DFT results

r2SCAN molecular dynamics run on silicon (100) (clean p(2×2) buckled-dimer starting surface, added chlorine coverage 10.2 nm⁻²), one impact of a neutral 25 eV Xe atom, impinging normally, impact parameters 1.55 Å (Cl, 0.7 Å below the top) and 1.81 Å (Cl, 1.9 Å below the top), slab 0 K, depth below the host's uppermost atom, negative if above (remark: one trajectory, not a mean) finished: projectile depth after 74.1 fs = 0.77 Å, projectile depth after 159.6 fs = 3.05 Å, projectile depth after 321.6 fs = 2.45 Å, projectile depth after 474.6 fs = -0.17 Å, projectile depth after 582.6 fs = -2.44 Å
r2SCAN molecular dynamics run on monoclinic-phase HfO2(-111) without adsorbates, one impact of a neutral 25 eV O atom, projectile launched perpendicular to the surface, aimed to miss oxygen 1.2 Å deep by 0.80 Å and hafnium 1.2 Å deep by 1.59 Å, 0 K substrate, depths taken from the highest host atom, negative above it (remark: one trajectory, not a mean) finished: projectile depth after 19.4 fs = 0.67 Å, projectile depth after 23.8 fs = 1.16 Å, projectile depth after 40.4 fs = 2.72 Å, projectile depth after 70.1 fs = 1.60 Å, projectile depth after 105.3 fs = 1.22 Å, projectile depth after 218.6 fs = 1.66 Å